Q: What does DFT-r2SCAN give for an O atom (bonded to 3 Ga; 3.73 Å from the defect) at interstitial H (charge +1; as a hydroxyl; nearest metals Ga at 2.4 Å, Ga at 2.4 Å, Zn at 2.4 Å, Ga at 2.8 Å and Zn at 3.1 Å) in amorphous mixed oxide of indium, gallium and zinc in the atomic proportions 1:4:1 (remark: such values missed their lab check; a learned potential made the glass; the sign means little, as η is near 1)?
A: The ¹⁷O C_Q is 3.25 MHz and the electric-field-gradient (EFG) asymmetry η is 0.91.

Task: estimate the HSE06 on r²SCAN+rVV10 geometries result for Zn0.67Mg0.33O in the flat-layer P6_3/mmc-type hexagonal structure (planarity imposed), cation sites 4.17% occupied by Ge and 4.17% vacant for charge neutrality (fully relaxed Zn28Mg16Ge2O48 supercell, one special quasi-random structure) (remark: not checked against measurements).
Answer: energy above the wurtzite phase 35.2 meV per formula unit

Task: estimate the r²SCAN with a full core hole result for an O atom (neighbours Ga at 1.81 Å (which has 4 O), Zn at 1.92 Å (4 O), In at 2.07 Å (5 O)) in amorphous mixed oxide of indium, gallium and zinc in the atomic proportions 3:2:1 (defect-free quenched configuration #2, spectral broadening 1 eV, measured ZnO peak used as the energy calibration standard) (remark: not checked against measurements; a learned potential made the glass).
Answer: O K-edge XAS peak cross-section (1st of 3 peaks) 0.87 Mb, cross section at the 2nd of 3 maxima in the O K-edge NEXAFS 1.10 Mb and O K-edge absorption cross section at the 3rd of 3 peaks 0.44 Mb

Q: What does DFT-HSE06 give for a carbon vacancy near the interface of SiO2 with the two polar faces of 4H-SiC in model 3 (interface 2: SiO2 on the (000-1) C-polar face of 4H-SiC, site 0.7 Å into the 4H-SiC, 4 Si neighbours) (remark: one site in one model; a metastable level; this method missed its lab check)?
A: The thermodynamic transition level ε(-1/-2) relative to the 4H-SiC valence band maximum is 3.03 eV, the EC − E(-1/-2) for 4H-SiC is 0.11 eV, the (-1/-2) charge transition level above the a-SiO2 VBM is 5.67 eV and the Ec − E(-1/-2), amorphous SiO2 is 1.80 eV.